DFT results

Task: estimate the ωB97M-V//ωB97X-D3(BJ) result for dissociative electron attachment to gas-phase Ta(NH<sub>2</sub>)<sub>2</sub> forming NH<sub>2</sub>⁻ and Ta(NH<sub>2</sub>) (remark: not checked against measurements).
Answer: thermochemical threshold energy at 0 K 3.71 eV

Task: estimate the r2SCAN+rVV10 result for an N atom (bonded to N) of intact adsorbed N2O on bare α-Al2O3(0001) (coverage 0.73 per nm²).
Answer: bond length N-N 1.11 Å and height above the adsorbate-free surface's top heavy atom 2.8 Å

Q: What does ωB97M-V//PBE0-D3(BJ) give for the gas-phase reaction MoOCl3 + H2 → Mo(O)HCl2 + HCl (remark: not checked against measurements)?
A: The reaction enthalpy at 298 K is 72.6 kJ/mol, the Gibbs energy of reaction at 298 K and 1 bar is 65 kJ/mol, the Gibbs energy of reaction at 500 K and 1 bar is 60 kJ/mol and the Gibbs energy of reaction at 700 K and 1 bar is 55 kJ/mol.

Task: estimate the HSE06 ΔSCF on r2SCAN geometries result for interstitial H in wurtzite GaN (space group P63mc) (charge -1, atom: N with 4 Ga at 1.91 to 1.97 Å, 2.4 Å from the defect) (remark: such values missed their lab check).
Answer: core-level N 1s binding-energy shift (relative to the perfect crystal) -0.82 eV

Q: What does r²SCAN give for an O atom (bonded to 2 Ga and 1 Zn; 3.43 Å from the defect) at an O vacancy (charge +2; the missing O was bonded to 1 Ga and 2 Zn; nearest metals Zn at 1.9 Å, Zn at 2.0 Å, Ga at 2.2 Å, Zn at 3.3 Å and Ga at 3.5 Å) in low-density non-crystalline InGaZnO<sub>4</sub> (mass density 5.24 g/cm³) (remark: not checked against measurements; a learned potential made the glass; without the cell's charged background, about 0.2 eV higher per unit of positive charge; with the core hole its sign may differ)?
A: The initial-state O 1s binding-energy shift (relative to its element's mean in the defect-free film) is -0.25 eV and the initial-state O 1s binding-energy shift (relative to the same atom without the defect) is -0.03 eV.

Task: estimate the HSE06 on r2SCAN geometries result for an O atom (bonded to 2 In and 1 Zn; 3.45 Å from the defect) at interstitial H (charge +1; as a hydroxyl; nearest metals In at 2.5 Å, Ga at 2.7 Å, In at 2.7 Å, In at 2.9 Å and Ga at 2.9 Å) in amorphous mixed oxide of indium, gallium and zinc in the atomic proportions 2:1:2 (remark: such values missed their lab check; a learned potential made the glass).
Answer: quadrupole coupling C_Q of ¹⁷O -5.06 MHz

Q: What does ωB97X-D3(BJ) give for gaseous SiOFBr (name: bromofluorooxosilicon)?
A: The Si-O distance is 1.504 Å, the Si-F distance is 1.575 Å, the Si-Br distance is 2.152 Å, the Br-Si-F angle is 106 degrees, the Br-Si-O angle is 127 degrees and the F-Si-O angle is 126 degrees.

Task: estimate the HSE06 on r2SCAN geometries result for an O atom (bonded to 1 In and 3 Ga; 3.56 Å from the defect) at interstitial H (charge +1; as a hydroxyl; nearest metals Ga at 2.4 Å, In at 2.7 Å, Ga at 3.0 Å, Ga at 3.0 Å and In at 3.1 Å) in amorphous In-Ga oxide (In:Ga = 1:1) (remark: such values missed their lab check; a learned potential made the glass).
Answer: quadrupole coupling C_Q of ¹⁷O -3.01 MHz

Q: What does HSE give for a C vacancy near the interface of SiO2 on 4H-SiC(11-20) (3.8 Å into the 4H-SiC from interface 2, at a site bonded to 4 Si, Fermi level at the VBM of 4H-SiC, against graphite) (remark: one site in one model; a nearby site is lower; a lower state of another sort isn't counted; not checked against measurements)?
A: The formation energy (charge +1) is 3.14 eV.

Task: estimate the PBEsol ΔSCF on r2SCAN+rVV10 geometries result for a C atom (in C4F5; bonded to 2 F and C, and to Si of the surface) of reacted hexafluorobutadiene (split into C4F5 (on Ni and Si) and F (on Si)) on clean NiSi(010) surface (indexed in Pnma with b as the shortest axis) (adsorbed at a surface density of 0.89 × 10¹⁴ per cm²) (remark: not checked against measurements; the thin slab distorts; the surface is metastable, as it has a lower form; other products may be lower).
Answer: core-level C 1s binding-energy shift (relative to C bonded to 2 F and C in gaseous C4F6, after adding the adsorbate-free surface's work function) -3.53 eV

Task: estimate the scalar-relativistic LDA result for the Mn–Lu pair (neutral atoms, isolated) (lowest potential curve found, separated-atom asymptote set to zero) (remark: not checked against measurements).
Answer: interaction energy (2.2 Å apart) -1.925 eV

Q: What does ωB97M-V//r2SCAN+rVV10 give for the reaction Hf* + 4 Cl* + N2H4(g) → Hf vacancy + HfCl4(N2H4)(g) at a top Hf atom (originally bonded to 4 O and 3 Cl) on chlorinated monoclinic HfO2(-111), with 9.2 Cl per nm² (1.31 nm² cell) (remark: not checked against measurements; includes the strain of a crowded layer; may include a rearrangement of the surface)?
A: The overall reaction energy per atom removed is 0.65 eV.

Q: What does B2GP-PLYP-D3(BJ)//ωB97X-D3(BJ) give for the gas-phase dissociative ionization e⁻ + IrO3 → IrO2 + O⁺ + 2 e⁻ (remark: not checked against measurements; the double hybrid and the other functionals disagree; spin-contaminated)?
A: The thermochemical threshold energy at 0 K is 17.26 eV.

Q: What does B3LYP-D4/C-PCM give for the third transition state in the aqueous cleavage of the Ge-Si bond of Ge(OSiH3)(SiH3)2-SiH3 (a cluster model of SiGe under its native oxide) by OH⁻ (3 further explicit waters, etchant at 1 mol/L, associative path; at this point: H transfer)?
A: The Ge-Si distance (bond to the leaving group) is 4.060 Å and the magnitude of the imaginary frequency is 1130 cm-1.

Q: What does RPBE on r2SCAN+rVV10 geometries give for a shorted FeCAP made of (001)-oriented Pca21 Hf<sub>0.5</sub>Zr<sub>0.5</sub>O<sub>2</sub> and W(110) electrodes (8 cation layers thick, ordered alloy under -1% biaxial strain, bcc W strained to match the film, abrupt interfaces, single domain, polarization relative to cubic fluorite) (remark: the same calculation in HSE06 missed its lab check)?
A: The electron barrier (interface that the polarization points away from) is 1.49 eV, the electron barrier (interface that the polarization points toward) is 1.69 eV, the hole barrier (interface that the polarization points away from) is 2.68 eV and the hole barrier (interface that the polarization points toward) is 2.48 eV.

Task: estimate the r2SCAN+rVV10 result for the reaction Si-CH3 + NH3 → Si-NH2 + CH4 of one molecule with one Si-CH3 bond in hydrogenated amorphous SiC with 42 atomic percent hydrogen (simulated as Si<sub>40</sub>C<sub>44</sub>H<sub>60</sub>) (minimum over the sampled bonds of this type) (remark: barely checked against measurements; the glass is a bond-switching model; probably about 0.2 eV too low, to judge by coupled cluster on molecules).
Answer: transition-state energy (relative to the free gas and the empty glass) 1.78 eV